{"formula": "Si: silicon with 1 C and 1 Si added, in charge state +2, structure 19a96a", "xc": "PBEsol", "energy referenced to the starting point [eV]": 0.40}